DFT results

r²SCAN run on potassium tetrafluoroindate [I-4m2, tetragonal] finished: energy of formation = -2.75 eV per atom
MACE-MPA-0 (machine-learned potential) run on CsYTi2O6 [P4/mmm], at 2.5 GPa finished: volume = 12.3 Å³ per atom
GGA-PBE run on Mn2SeTe [P-6m2], -1.6% biaxial strain in the (0001) plane finished: strain normal to the (0001) plane = 1.237 %
PW91 run on AgAu7 [Pmmm, orthorhombic] finished: density of states at the Fermi level = 0.285 states/eV per atom
PBE+U run on Eu2GeSe4 [P21, monoclinic] finished: energy of formation = -1.54 eV per atom
GGA-PBE run on FeMn [Pm-3m, cubic] finished: bulk modulus = 226 GPa
r²SCAN run on BST50 [P4/mmm, tetragonal], fixed BaSrHf2O6 cell (remark: doubtful) finished: hole mass (harmonic mean over directions) = 1.274 m_e
GGA-PBEsol run on tricobalt tetrasulfide [Fd-3m, cubic] finished: density = 5.292 g/cm³, mean distance to the nearest neighbour = 2.130 Å, lattice constant a = 9.149 Å, mean distance from the S site to its 4 nearest neighbours = 2.192 Å [lab value: density 4.86 g/cm³ (linneite, cubic), a = 9.406 Å (spinel)]
GGA-PBEsol run on ordered Mg0.6Zn0.4O [R-3m, rhombohedral] finished: lattice constant a = 2.997 Å, lattice constant c = 36.64 Å, density = 4.959 g/cm³, mean distance to the nearest neighbour = 2.111 Å, shortest distance from Mg to its first shell of neighbours = 2.097 Å, longest distance from Mg to its first shell of neighbours = 2.114 Å
GGA-PBE run on ordered Hf0.25Ti0.75Si [Pmmm, orthorhombic], +1.5% (010) biaxial strain (remark: doubtful: the k-mesh, or the interpolation on it, may be too coarse) finished: density of states within about 0.2 eV of the Fermi level = 0.556 states/eV per atom
GGA-PBEsol run on In2CdF4 [I4/mmm] finished: mean electron mass = 0.50 electron masses
GGA-PBEsol run on Nb2CN [R-3m, rhombohedral], -1.5% (0001) biaxial strain finished: volume = 10.6 Å³ per atom